crystal, symmetry, case, method, average DOS within approximately ±0.4 eV of the Fermi level [states/eV per atom]
Sr6PtBi2, P-62m, "neutral Sr vacancy (11-fold site), 27-atom cell", HSE06, 0.509